First-principles data

Crystal; Space group; Functional; Remark; E_f [eV atom⁻¹]
In2BiSbTe6; No. 8; r2SCAN+D3(BJ); -; -0.29
zirconium titanium carbide (Zr4TiC4); No. 87; PET-OMAD-S (machine-learned potential); -; -0.86
MnFeNi4Ga2; P4/mmm; r2SCAN; -; -0.33
intermetallic Hf3Fe; No. 62; LAK; doubtful: it includes the strain energy of another functional's geometry; 0.21
Ga2Sb2Se3Te3; Imm2; OFR2; doubtful: it includes the strain energy of another functional's geometry; -0.10
C4H4Cl2; P-1; LDA; doubtful: it includes the strain energy of another functional's geometry; -0.06
calcium magnesium iron oxide (Ca3MgFe2O9); No. 164; HSE06; -; -2.03
platinum gallium silicide (Pt6Ga8Si); No. 148; PBEsol; -; -0.60
intermetallic PtCd2Ag2; No. 8; PBEsol; -; -0.14
calcium cobalt ruthenium germanide (CaCoRuGe2); No. 119; PBEsol; -; -0.50
ordered CdS0.25Se0.5Te0.25; No. 160; r2SCAN; -; -0.69
intermetallic Co4NiCu3; No. 166; PBEsol; -; 0.13
lead cadmium telluride (PbCd4Te5); No. 44; PET-MAD-S 1.6 (machine-learned potential); -; -0.51
hafnium tantalum selenide (HfTaSe4); No. 164; rVV10; -; -0.97
scandium niobium vanadium oxide (Sc2NbVO8); No. 38; r2SCAN; -; -3.21
Sc2Li2SiS6; No. 9; HSE06; -; -1.55